Calculated properties

Q: What does HSE06 give for the LiSn3BiTe5 (11-20) surface (R3m) (d_slab = 4.4 Å)?
A: The surface energy is 0.15 J/m2.

Q: What does PBEsol give for the neutral V_Nb defect in Nb3Ru (Pm-3n) (ruthenium-rich, 32 atoms/cell)?
A: The formation energy is 3.06 eV.

Q: What does PBEsol give for the neutral Nb_Ti defect (next to 6 N) in Ti2Nb2CN3 (P4/mmm) (32-atom simulation cell)?
A: The density of states within about 0.4 eV of the Fermi level is 0.427 states/eV per atom.

Q: What does HSE06 give for the (001) surface of V10Mn (C2/m) (14.6 Å film)?
A: The work function is 3.93 eV.